Calculated properties

With HSE06 ΔSCF on r²SCAN geometries, we obtain for Ga on As's site next to Mg on Ga's site in zinc-blende GaAs in F-43m (charge -1, atom: Ga with 3 Ga at 2.38 Å and 1 Mg at 2.93 Å, part of the defect) (remark: such values missed their lab check, which had only other elements; one k-point can split like atoms by about 0.3 eV; less sure, as charge may have moved towards the hole) a core-level Ga 2p binding-energy shift (relative to the perfect crystal) of -0.94 eV.

With PBEsol on rescaled r²SCAN geometries, we obtain for a free-standing 0.46 nm diameter [110] nanowire of diplatinum silicide in I4/mmm (wire stoichiometry Pt4Si2, 6 atoms in the 1D unit cell, temperature 300 K, axial current flow) (remark: not checked against measurements; partly reconstructed from the ideal cut) a ballistic conductance of 2.03 G₀, a ballistic conductance per cross-sectional area of 0.953 ×10¹⁵ S/m², a ratio to the bulk's ballistic conductance per area of 1.76 and a ratio to the bulk's conductivity (at the same constant relaxation time) of 2.08.